compound; case; functional; remark; log10(k_Eyring/s⁻¹) per bond at 80 °C with 1 mol/L pre-associated etchant
aqueous Si-O scission with the HF/H3O⁺ pair as the etchant (Si(OSiH3)(OH)F-OSiH3 cluster for SiO2); 3 further explicit waters, etchant at 1 mol/L, its parts already together, associative path; r²SCAN-D4/SMD//B3LYP-D4; "this method missed its lab check; the change with temperature is unreliable"; 3.4